{"compound": "gaseous MoCl5(NH2)", "system": "name: amidopentachloromolybdenum", "method": "ωB97M-V//ωB97X-D3(BJ)", "Cl 3p AO contribution to the ionized MO (vertical ionization) [%]": 99, "root-mean-square (RMS) radius of the orbital from which the electron is removed in vertical ionization [Å]": 2.1}
{"compound": "orthorhombic NiSi", "space_group": "Pnma", "system": "phosphorus interstitial migration, at rest P takes a site of Ni and pushes that atom out, at the highest saddle for diffusion in three dimensions, P next to 4 Si and 5 Ni, host Si displaced off the lattice sites", "method": "r2SCAN", "shortest phosphorus-silicon distance [Å]": 2.15, "shortest phosphorus-nickel distance [Å]": 2.16, "off-center displacement of P from the vacancy at the nearest ideal Si site [Å]": 1.48}
{"compound": "reaction of H3PO4 with Si(CH3)2(NH2)–NHSiH3 (model compound for SiCN) that cleaves the Si–N linkage in aqueous solution", "system": "3 further explicit waters, etchant at 1 mol/L, associative path", "method": "ωB97M-V/SMD//B3LYP-D4", "remark": "this method missed its lab check; ωB97M-V's Si-N barriers are far below those from measured etch rates", "maximum Gibbs energy rise from the reactants or any minimum to a later transition state at 25 °C [kJ mol⁻¹]": 28.3, "log10 of the Eyring rate constant per bond (s⁻¹) at 25 °C and 1 M etchant": 7.8}
{"compound": "Al(CH3)2F* on Al/Ir-terminated IrAl(110)", "method": "optB88-vdW//rev-vdW-DF2", "remark": "the same calculation in rev-vdW-DF2 missed its lab check on binding energies", "free energy of adsorption with harmonic vibrational contributions at 200 °C and 10 Pa [eV]": -0.55, "free energy of adsorption with harmonic vibrational contributions at 300 °C and 10 Pa [eV]": -0.26, "free energy of adsorption with harmonic vibrational contributions at 400 °C and 10 Pa [eV]": 0.03}
{"compound": "gas-phase dissociative ionization e⁻ + PCl2(OSiMe3) → PCl(OSiMe3) + Cl⁺ + 2 e⁻", "method": "ωB97M-V//ωB97X-D3(BJ)", "remark": "not checked against measurements", "thermochemical threshold at 0 K [eV]": 16.57}
{"compound": "WSi2", "space_group": "I4/mmm", "system": "C11b structure, in shear on (001) along [110], other stresses relaxed", "method": "PBEsol", "remark": "the same calculation in r2SCAN missed its lab check", "theoretical shear strength at the first true-stress peak [GPa]": 37.3}
{"compound": "methyl-terminated amorphous SiO2 with residual OH (2.8 Si-CH3 and 1.4 OH per nm²), a model of SiOCH", "system": "(2,4-dimethylpentadienyl)(ethylcyclopentadienyl)ruthenium adsorbed on a full inhibitor layer of butylphosphonic acid (bound by BuPO3H2 + OH* → PC4H10O3* + H2O; 0.7 per nm²), 1.45 nm² cell, gas at 10 Pa", "method": "transition-state theory on ωB97M-V//r2SCAN+rVV10", "remark": "not checked against measurements; one patch of a glass that a learned potential made; the slab may have a lower form; with estimated vibrations", "log10 θ_eq of the intact molecule at 250 °C, neglecting reactions": -6.6}
{"compound": "BaPd2As2", "space_group": "I4/mmm", "system": "r2SCAN structure", "method": "r2SCAN + spin-orbit coupling + Boltzmann transport with a constant mean free path", "remark": "the same calculation in r2SCAN missed its lab check; so anisotropic that a polycrystal's value can lie far from the mean", "n_H(295 K) from the magnitude of the mean Hall coefficient [×10²² cm⁻³]": 5.38, "Hall mobility per nanometre of carrier mean free path (T = 295 K) [cm2/V·s]": 0.572}
{"compound": "hexagonal Os", "space_group": "P6_3/mmc", "system": "freestanding (11-20) thin film (t = 0.69 nm), 5 atomic layers", "method": "r2SCAN", "relaxed interlayer distance between layers 1 and 2 from the top [Å]": 1.225, "relaxed interlayer distance between layers 2 and 3 from the top [Å]": 1.380, "relaxed interlayer distance between layers 3 and 4 from the top [Å]": 1.380}
{"compound": "step in which adsorbed CH3CH2OH and adsorbed Cl react to give adsorbed CH3CH2O and adsorbed HCl on Co(0001)", "method": "optB88-vdW//rev-vdW-DF2", "remark": "not checked against measurements", "reaction energy with each species adsorbed separately [eV]": 0.95}
{"compound": "non-crystalline InGaZnO4", "system": "O atom (bonded to 3 In and 1 Zn; 3.13 Å from the defect) at an O vacancy holding one H (charge -1; as H on metal; the missing O was bonded to 1 In, 1 Ga and 1 Zn; nearest metals In at 1.6 Å, Ga at 1.7 Å, Zn at 2.5 Å, Zn at 2.7 Å and Ga at 3.7 Å)", "method": "LAK on r2SCAN geometries", "remark": "such values missed their lab check; a learned potential made the glass; metals trap two of the electrons, and in HSE06 such forms are almost never as stable as charge +1; the sign means little, as η is near 1", "¹⁷O NMR quadrupolar coupling parameter C_Q [MHz]": 2.50}
{"compound": "V_O near the Si2N2O/Si(001) interface", "system": "1.8 Å into the amorphous Si2N2O from interface 2, at a site bonded to 2 Si", "method": "HSE06", "remark": "one site in one model", "net spin polarization N↑ − N↓ in charge state 0 [Bohr magnetons]": 0.00, "nearest Si–Si spacing across the vacancy for q = 0 [Å]": 2.49}
{"compound": "aqueous cleavage of the Si-O bond of Si(CH3)(OH)2-OSiH3 (a cluster model of a low-k organosilicate) by HF with acetic acid", "system": "3 further explicit waters, etchant at 1 mol/L, its parts already together, associative path", "method": "r2SCAN-D4/SMD//B3LYP-D4", "remark": "this method missed its lab check; the change with temperature is unreliable", "log10 of the reaction rate per bond in 1/s from the Eyring equation at 80 °C with the preassociated etchant complex at 1 M": 3.7}
{"compound": "intrinsic stacking fault on (1 1 1) with displacement vector 1/6[1 1 -2] in fcc Cu", "method": "r2SCAN", "interface excess volume per area [Å]": 0.01, "shortest Cu-Cu contact [Å]": 2.53}
{"compound": "monoclinic O2Zr", "space_group": "P2_1/c", "system": "substitutional hydrogen impurity at the oxygen site (HO), on the 4e site with 3 Zr + 1 O neighbours at a mean 2.21 Å, with the pure elements as reservoirs", "method": "r2SCAN with HSE06 band edges", "remark": "not checked against measurements", "defect formation energy at mid-gap [eV]": 3.67, "most stable charge state with the Fermi level at midgap [e]": 1}
{"compound": "gaseous CoCl2(NH2Me)", "method": "PBE0-D3(BJ)", "shortest center-to-ligand Co-Cl distance [Å]": 2.142, "r_max(Co–Cl), central atom to ligand [Å]": 2.155, "coordination bond length Co-N, central atom to ligand [Å]": 2.063, "partial charge on the central Co from IAO population analysis [e]": 1.18, "central-atom Co charge from Bader charge analysis [e]": 1.17}